We ran r²SCAN ΔSCF on r²SCAN+rVV10 geometries on a C atom (in C11H10Co2O5; bonded to H, C and Co, and to Pt of the surface) of the adsorbed product of the step CCTBA → CO* + C11H10Co2O5* (CCTBA dissociates at its Co-C bond) on adsorbate-free Pt(111) (coverage = 0.94/nm2) (remark: not checked against measurements; the program warned about the relaxation's electronic state; the product may have lower forms) and found that its core-level C 1s binding-energy shift (relative to C bonded to H, C and 2 Co in gaseous CCTBA, after adding the adsorbate-free surface's work function) is -0.91 eV, its initial-state part of the C 1s shift (relative to C bonded to H, C and 2 Co in gaseous CCTBA, after adding the adsorbate-free surface's work function) is 1.34 eV and its final-state (screening) part of the C 1s shift (relative to C bonded to H, C and 2 Co in gaseous CCTBA, after adding the adsorbate-free surface's work function) is -2.25 eV.
We ran RPBE on diffusion of the N vacancy along the Σ13 (320)[001] symmetric tilt grain boundary in rock-salt TiN (remark: not checked against measurements) and found that its segregation energy relative to the same defect in bulk TiN (negative = favourable) is -0.23 eV.
When an O atom (bonded to 2 In and 2 Zn; 3.59 Å from the defect) at an O vacancy (charge +2; the missing O was bonded to 1 In and 4 Zn; nearest metals Zn at 2.0 Å, Zn at 2.1 Å, Zn at 2.3 Å, In at 2.4 Å and Zn at 3.0 Å) in amorphous ternary oxide containing indium and zinc in a mole ratio of 1 to 3 is calculated with r2SCAN meta-GGA (remark: not checked against measurements; a learned potential made the glass; includes a lasting rearrangement of the glass; without the cell's charged background, about 0.2 eV higher per unit of positive charge; with the core hole its sign may differ), the initial-state oxygen 1s core-electron binding energy minus its mean value in the film without defects is 0.27 eV and the defect-induced initial-state shift in the O 1s binding energy of the same atom is 0.13 eV.
When the etch step (*Ge)2(*GeBr)GeBr + Br2(g) → (*Ge)2GeBr2 + *GeBr2 (Br2 breaking the Ge-Ge dimer bond) on Ge(100)-(2×1):Br with one Br per dimer atom (1.28 nm² surface cell) is calculated with RPBE//r²SCAN+rVV10 (remark: r2SCAN+rVV10 missed its lab check on barriers; a lower path may exist), the activation energy Ea with respect to the adsorbed reactant state is 1.53 eV, the ΔETS vs. isolated reactants is 1.66 eV and the reverse activation energy is 0.56 eV.